DFT results

## 4H-SiC (#186), $\mathrm{Cl_{C}}$–$\mathrm{P_{Si}}$ center, 4H, q = 0, Cs symmetry
RPBE at r2SCAN's lattice results
average distance between the defect P atom and 3 neighboring C atoms: 1.812 Å